DFT results

K₃NiO₂ (P4₂/mnm) / MGGAC / spin polarisation near the Fermi level -100 % / max. atomic spin moment ms 0.797 μ_B
AgAlSTe (I212121) / M11 / calculated energy band gap 6.5 eV
LaCuSb2O7Cl (P4/mmm), at 12 GPa / revTPSS / net spin moment 0.1 μ_B/atom
NbPtSi (Imma) / GGA-PBEsol / density of states within about 0.2 eV of the Fermi energy 0.439 states/eV per atom
Ba₂SrI₆ (P-62m), uniaxial strain ∥ [11-20]: -1.6% / WC / calculated energy band gap 2.8 eV
Ru₄Co₅ (I4/mmm) / SevenNet-l3i5 (machine-learned potential) (remark: doubtful: it relaxed to a cell whose proportions differ from the given one's by over 8%) / lowest q = 0 optical phonon frequency ν_opt (minus sign if imaginary) 72.78 cm⁻¹
C₇H₃IN₄ (P2₁), at 4.5 gigapascals / BEEF-vdW / hole conductivity effective mass (directional harmonic mean) 0.972 mₑ
hcp Ru (P6₃/mmc), -1.6% (0001) biaxial strain / DFT-LDA (remark: doubtful) / strain energy 16.37 meV per atom
Ag₂SiSe₂S (Cmc2₁) / MACE-MPA-0 (machine-learned potential) / shear modulus (VRH average) 9.24 GPa / E_VRH 25.62 GPa / ν (Hill average) 0.387 / aggregate compressional wave velocity VP 3.184 km s⁻¹ / shear sound speed (polycrystalline) 1.368 km s⁻¹ / Debye temperature from elastic constants 158.8 K
Co₂Pd₂Cu (I4mm) / GGA-PBEsol / volumetric mass density 10.61 g/cm3 / average nearest-neighbor distance ⟨dNN⟩ 2.495 Å / unit-cell parameter a 2.643 Å / c 17.66 Å / ⟨dNN⟩ (Cu site, 12-fold coordination) 2.584 Å
V₆AlSn (Pm-3) / DFT-LDA / density of states within about 0.2 eV of the Fermi energy 1.670 states/eV per atom / max. atomic spin moment ms 0.000 μ_B
TaP₂ (P6/mmm) / MS1 / V/N 14 Å³/atom